First-principles data

GGA-PBEsol run on (110) tetragonal Zn3Al surface in P4/mmm, 7.8 Å film finished: N(E) within ~0.2 eV of EF = 0.404 states/eV per atom
PET-OMat-S (machine-learned potential) run on monoclinic KHBrI in Pm, neutral K self-interstitial (K_i), 48-atom cell, from the pure elements finished: defect formation energy = -1.53 eV